Simulation summary

We ran r2SCAN+rVV10 with HSE06 band edges on antisite In on the Sr sublattice in SrIn$_{2}$Se$_{4}$ in Fddd (at (0.12, 0.37, 0.12), Wyckoff 16f) (remark: further charges may be stable) and found that its zero-phonon transition energy for hole capture by the q = -1 defect is 1.29 eV, its relaxation energy E$_{rel}$ (hole capture, initial charge -1) is 0.31 eV, its avg. phonon energy (h⁺ capture at q = -1) is 14 meV, its lower bound on the Huang–Rhys factor S for hole capture in charge state -1 is 21.7, its classical barrier height E$_{b}$ for nonradiative h⁺ capture at q = -1 is 0.78 eV and its free-to-bound emission peak (radiative hole capture, initial q = -1) is 0.98 eV.
When interstitial Al in delafossite CuAlO2 in R-3m is calculated with r2SCAN with HSE06 band edges (remark: further charges may be stable), the zero-phonon transition energy for electron capture by the q = +2 defect is 1.79 eV, the reorganization energy for electron capture by the q = +2 defect is 0.35 eV, the avg. phonon energy (e⁻ capture at q = +2) is 66 meV, the lower bound on the Huang–Rhys factor S for electron capture in charge state +2 is 5.2, the classical CC-diagram barrier to nonradiative electron trapping by a defect of charge +2 is 1.50 eV and the PL peak position for radiative electron capture by the +2 charge state is 1.44 eV.